Calculated properties

bare Cu(100), surface Cu atom (bonded to 8 Cu, and to C and Al of the adsorbate; 0.2 Å above the adsorbate-free surface's top heavy atom) beside the adsorbed product of the step AlMe3 → AlMe2* + Me*, coverage 0.99 per nm²
functional: RPBE ΔSCF on r2SCAN+rVV10 geometries
remark: its lab check passed, but had no case like this; the product may have lower forms
Cu 2p3/2 BE (vs. E$_{F}$, one-point calibration to experiment): 932.69 eV
Cu 2p3/2 BE shift from the substrate signal: -0.12 eV